{"formula": "(100) PdF4 surface", "sg": "Fdd2", "case": "d_slab = 11.5 Å", "xc": "PBEsol", "electron affinity [eV]": 8.65}
{"formula": "ZrS2Br2", "case": "nanosheet", "xc": "HSE06", "electron affinity [eV]": 4.31}